First-principles data

With PBEsol ΔSCF on r2SCAN+rVV10 geometries, we obtain for an S atom (bonded to H and C, and to Hf of the surface) of intact adsorbed MeSH on F-terminated m-HfO₂(1̄11) (18.3 F nm⁻²) (coverage 0.76 per nm²) (remark: not checked against measurements; the surface is metastable, as it has a lower form; a bond of the surface opens) a core-level S 2p3/2 binding-energy shift (relative to S bonded to H and C in gaseous MeSH) of 0.50 eV.